First-principles data

Ni2Si [Pnma], randomly placed interstitial O atoms, 12.0 per 100 lattice sites
functional: GGA-PBEsol
remark: a cell changed shape, which a film might not allow; not fully relaxed
ρ: 7.12 g cm⁻³
volume change relative to the perfect crystal with the same number of lattice sites (uncertainty at least 0.5 percentage points): 10.6 %

bare anatase TiO2(101), ordered monolayer of the amine C6H7N (R-NH2 → RNH2*, R = phenyl), 5.17 molecules per nm², 2 per cell
functional: BEEF-vdW on rev-vdW-DF2 geometries
remark: this kind of calculation missed its lab check; such changes were mostly too negative
work function change upon coating (vacuum level shift, no band bending): -2.34 eV